Computed values

Crystal; Space group; Case; Method; Remark; Result
Hg2Mg3S4Se; R3m; +2% isotropic strain within the (0001) plane; PBEsol; -; mean atomic volume 24.8 Å^3/atom
SnSi11; C2; -; LDA; -; formation energy from the elements 0.04 eV per atom
Cd3SeTe2; Imm2; -; PBEsol; -; me* 0.05 mₑ
PbZn4Se5; I4/mmm; fixed PbSn4Se5 cell; PBEsol; doubtful; mean density of states in a window of roughly ±0.2 eV centred on EF 0.251 states/eV per atom